First-principles data

r²SCAN run on SnO2:Ti (P42/mnm, 3.12% of Sn sites, [Ti] = 8.6×10²⁰ cm⁻³), without spin-orbit coupling, periodic arrangement of neutral dopant atoms, undoped bulk r2SCAN cell dimensions (remark: not checked against measurements) finished: mean energy of the third-lowest Ti d level in the conduction band (above the valence band edge) = 5.30 eV, bottom of the third-lowest Ti d level in the conduction band (above the valence band edge) = 5.13 eV, top of the third-lowest Ti d level in the conduction band (above the valence band edge) = 5.42 eV, filling of the third-lowest Ti d level in the conduction band = 0.0 %, share on Ti of the third-lowest Ti d level in the conduction band = 37 %